Simulation summary

Within r²SCAN, Zr8Rh4Cu4InSn7 (P2) is found to have a ρ of 7.89 g cm⁻³, an energy above the convex hull of competing phases of -15 meV/atom, a cohesive energy (E_coh) of 5.17 eV per atom and a DOS at the Fermi level of 0.39 per eV per atom. Within r²SCAN+rVV10, Be3Nb (R-3m) is found to have a ρ of 4.75 g cm⁻³, an energy above the convex hull of competing phases of -41 meV/atom, a cohesive energy (E_coh) of 4.86 eV per atom and a DOS at the Fermi level of 0.29 per eV per atom. As measured, Be3Nb (R-3m) has a density of 4.726 g/cm³ (X-ray density). Within r²SCAN, fergusonite O4TaY (C2/c) is found to have a ρ of 7.54 g cm⁻³, an energy above the convex hull of competing phases of -62 meV/atom and a cohesive energy (E_coh) of 7.47 eV per atom. Experimentally, O4TaY (phase not stated) has a density of 7.5 g/cm³ (Nb-activated phosphor). Within vdW-DF3-opt2, O3Pb2Tl2 (R-3m) is found to have a ρ of 10.20 g cm⁻³ and an energy above the convex hull of competing phases of 87 meV/atom. Within r²SCAN, Ga10HMg4N20Sn5Zn (P1) (NSP calculation) is found to have a ρ of 5.63 g cm⁻³, a cohesive energy (E_coh) of 4.14 eV per atom and a DOS at the Fermi level of 0.041 per eV per atom. Within r²SCAN+rVV10, CsNO3 (R-3c) is found to have a ρ of 2.89 g cm⁻³, an energy above the convex hull of competing phases of 72 meV/atom and a cohesive energy (E_coh) of 3.89 eV per atom. Measurements on CsNO3 (P31) find a density of 3685 kg/m³ (298 K). Cu3S2Se2Ta (F-43m) was studied in r²SCAN, where its ρ equals 5.68 g cm⁻³, its energy above the convex hull of competing phases equals 2 meV/atom and its cohesive energy (E_coh) equals 4.47 eV per atom. Hf6Pt8C3 (P-3) (no spin) was studied in r²SCAN, where its ρ equals 16.84 g cm⁻³, its cohesive energy (E_coh) equals 7.11 eV per atom and its DOS at the Fermi level equals 0.494 per eV per atom. Ca4Fe14O25 (P321) was studied in r²SCAN+U, where its ρ equals 4.49 g cm⁻³ and its energy above the convex hull of competing phases equals 17 meV/atom. Ca2O12ReTlW2 (C2/c) was studied in r²SCAN, where its ρ equals 6.59 g cm⁻³, its energy above the convex hull of competing phases equals 22 meV/atom and its cohesive energy (E_coh) equals 5.99 eV per atom. Bi6O12U (R-3) was studied in r²SCAN, where its ρ equals 8.96 g cm⁻³, its energy above the convex hull of competing phases equals -13 meV/atom and its cohesive energy (E_coh) equals 4.55 eV per atom. Ni4Pt2W3 (P21/m) was studied in r²SCAN, where its ρ equals 16.43 g cm⁻³, its energy above the convex hull of competing phases equals 31 meV/atom, its cohesive energy (E_coh) equals 6.13 eV per atom and its DOS at the Fermi level equals 0.44 per eV per atom. Within r²SCAN+D4, GeSSe (C2/c) is found to have a ρ of 3.88 g cm⁻³ and an energy above the convex hull of competing phases of 5 meV/atom. As measured, GeSSe (β) has a density of 3.6 g/cm³ (after shock compression). Within HSE, Al7Si28BC28N8 (P3m1) is found to have a ρ of 3.25 g cm⁻³ and an energy above the convex hull of competing phases of 37 meV/atom. Mg4Cr3TiN8 (R-3m) was studied in GGA-PBEsol, where its ρ equals 4.72 g cm⁻³, its energy above the convex hull of competing phases equals 104 meV/atom and its DOS at the Fermi level equals 0.48 per eV per atom. Within r²SCANh, Lu15AgTi7WO40 (P1) is found to have a ρ of 7.20 g cm⁻³.